crystal & space group & functional & remark & result \\
\hline
CdMgZn3S2Te3 & Cm, #8 & PBEsol & - & shear modulus (Hill average) 21.21 GPa; Young's modulus (Hill average) 56.14 GPa; highest zone-centre vibration of the computed cell 331.7 cm⁻¹; energy of mixing from CdZn4S2Te3 and CdMg4S2Te3 in the Cm structure -25.97 meV/atom; Poisson's ratio (Hill average) 0.324; longitudinal speed of sound in a polycrystal 4.049 km/s \\
Nb5Cu & Cmmm, #65 & HISS & - & calculated band gap 0.00 eV \\
Ba2TaS2Se2 & I4/mmm, #139 & HSE06 & - & energy of formation -1.78 eV/atom \\
PdAuO2 & R-3m, #166 & r2SCAN & - & volume 14.4 Å³/atom \\
CsLiOsO4 & I-4, #82 & PBEsol & - & shear modulus (Hill average) 6.54 GPa; Young's modulus (Hill average) 17.23 GPa; elastic constant C11 30.47 GPa; elastic constant C12 2.83 GPa; elastic constant C13 11.38 GPa \\
BaCuAgSnGe & Imm2, #44 & PBEsol & - & lowest optical phonon at the zone centre (negative if imaginary) 18.06 cm⁻¹ \\
potassium auride & Cmcm, #63 & PET-OMAD-S (machine-learned potential) & - & volume 31.6 Å³/atom \\
LuScCu2O2S2 & P4mm, #99 & MACE-MPA-0 (machine-learned potential) & without LO-TO splitting & top optical phonon 520 cm-1 \\